First-principles data

rock-salt TaC (space group Fm-3m) by DFT-PBE -> ΔHf -0.66 eV per atom; vs lab value: formation enthalpy -144.1 kJ/mol (298 K)
CoNi2Si6 (space group P-3m1) by DFT (LDA) (remark: doubtful: it includes the strain energy of another functional's geometry) -> ΔHf -0.53 eV per atom